Simulation summary

compound & system & method & remark & O 1s binding energy shift without final-state effects, relative to the O average in the defect-free film [eV] & initial-state chemical shift of the O 1s XPS binding energy from the same atom's defect-free value [eV] \\
\hline
amorphous 4:1:1 indium-gallium-zinc oxide & O atom (of a hydroxyl; neighbours In at 2.12 Å (which has 6 O), Zn at 2.13 Å (5 O), In at 2.31 Å (6 O); H at 0.973 Å; 0.97 Å from the defect) at interstitial H (charge -1; as a hydroxyl; nearest metals In at 2.5 Å, Zn at 2.6 Å, In at 2.7 Å, In at 2.7 Å and In at 3.0 Å) & r²SCAN & not checked against measurements; a learned potential made the glass; it may ionize in a larger cell; metals trap two of the electrons, and in HSE06 such forms are almost never as stable as charge +1; without the cell's charged background, about 0.2 eV higher per unit of positive charge; with the core hole its sign may differ & 0.64 & 0.64 \\
amorphous InGaZnO4 of low density (4.75 g/cm³) & O atom (bonded to 1 In, 1 Ga and 1 Zn; 3.05 Å from the defect) at an O vacancy holding one H (charge -1; as H on metal; the missing O was bonded to 2 In, 1 Ga and 1 Zn; nearest metals Ga at 1.7 Å, Zn at 2.6 Å, In at 2.6 Å, In at 3.0 Å and Zn at 3.4 Å) & r²SCAN & not checked against measurements; a learned potential made the glass; it may ionize in a larger cell; metals trap two of the electrons, and in HSE06 such forms are almost never as stable as charge +1; includes a lasting rearrangement of the glass; without the cell's charged background, about 0.2 eV higher per unit of positive charge; with the core hole its sign may differ & 0.01 & -0.19 \\